Computed values

Cu2ZnGeS2Te2 in Fmm2, Si substituting for Ge, 1 in 4 by PBEsol -> D(E) averaged from about 0.4 eV below to about 0.4 eV above E_F 0.150 states/eV per atom
1T-NbSe2 in P-3m1, Sc substituting for Nb, 25% Sc by HSE06+D3(BJ) -> D(E) averaged from about 0.4 eV below to about 0.4 eV above E_F 0.305 states/eV per atom
Ag2Zn7 in P-31m, Cd atom occupying an Ag lattice site, 1 in every 6 substituted by EV93 -> D(E) averaged from about 0.4 eV below to about 0.4 eV above E_F 0.308 states/eV per atom
HfFe5 in F-43m by PBEsol -> D(E) averaged from about 0.4 eV below to about 0.4 eV above E_F 0.936 states/eV per atom, spin polarization near the Fermi level -24.62 %, modulus of rigidity (Hill average) 92.71 GPa, Hill-averaged Young's modulus 239.1 GPa, c11 294.5 GPa, c12 136.4 GPa
Ti3C2As in P6_3/mmc, neutral vacancy on the C sublattice, 48 atoms/cell by HSEsol -> D(E) averaged from about 0.4 eV below to about 0.4 eV above E_F 0.354 states/eV per atom
Ba3Ta4O12 in Im-3m by PBEsol -> D(E) averaged from about 0.4 eV below to about 0.4 eV above E_F 0.172 states/eV per atom, modulus of rigidity (Hill average) 118.0 GPa, Hill-averaged Young's modulus 296.3 GPa, c11 418.9 GPa, c12 94.33 GPa, c44 95.07 GPa
MnCoPt6 in P4/mmm, Cu atom occupying a Co lattice site, 1 in every 4 substituted by r²SCAN (remark: not the ground state) -> D(E) averaged from about 0.4 eV below to about 0.4 eV above E_F 0.763 states/eV per atom, spin polarization near the Fermi level -3.33 %, net spin magnetization integrated over the cell 29.1 μ_B, maximum spin magnetic moment on a single atom 4.170 μ_B
W2B in I4/mcm, Mn substituting for W, 25% Mn by r²SCAN -> D(E) averaged from about 0.4 eV below to about 0.4 eV above E_F 0.408 states/eV per atom, spin polarization near the Fermi level -7.65 %, net spin magnetization integrated over the cell 2.394 μ_B, maximum spin magnetic moment on a single atom 2.723 μ_B
W4C3Si in P63/mmc by HSE06 -> D(E) averaged from about 0.4 eV below to about 0.4 eV above E_F 0.379 states/eV per atom
MnFe5CoGe in Pm by HSE06 -> D(E) averaged from about 0.4 eV below to about 0.4 eV above E_F 0.319 states/eV per atom, spin polarization near the Fermi level -27.01 %, maximum spin magnetic moment on a single atom 3.739 μ_B
ScPdCuSn in F-43m by r²SCAN+rVV10 -> D(E) averaged from about 0.4 eV below to about 0.4 eV above E_F 0.334 states/eV per atom
AuCu4 in C2/m, neutral antisite Au on the Cu sublattice, 30 atoms/cell by PBEsol (remark: doubtful: it relaxed to a cell whose proportions differ from the given one's by over 8%) -> D(E) averaged from about 0.4 eV below to about 0.4 eV above E_F 0.288 states/eV per atom